DFT results

1. MgZnSe2 [P-4m2], Se-site Sb (Sb_Se), chemically ordered alloy: DD-RSH-CAM (remark: a further charge may be stable; this method missed its lab check) maximum stable charge state 3 e, lowest stable defect charge state -1 e
2. ferroelectric SrBi2Ta2O9, interstitial Pt atom (Pt_i): r2SCAN with HSE06 band edges (remark: a lower state may be missing; the carriers may be the host's own; a charge may not be stable; a further charge may be stable) maximum stable charge state 5 e